Task: estimate the DFT (r2SCAN) result for monoclinic LaSiTe3 in No. 14 (temperature: 100).
Answer: lattice thermal conductivity in its best direction at 100 K by the Boltzmann equation in r2SCAN 2.74 W/(m K), mean lattice thermal conductivity with one isotope of each element at 100 K by the Boltzmann equation in r2SCAN 2.40 W/(m K), share of the heat-carrying phonons' scattering that is by four-phonon collisions at 100 K by the Boltzmann equation in r2SCAN 2.6 %, free path beyond which half of the heat is carried at 100 K by the Boltzmann equation in r2SCAN 76.1 nm, lattice thermal conductivity along a at 100 K by the Boltzmann equation in r2SCAN 2.22 W/(m K) and lattice thermal conductivity along b at 100 K by the Boltzmann equation in r2SCAN 2.74 W/(m K)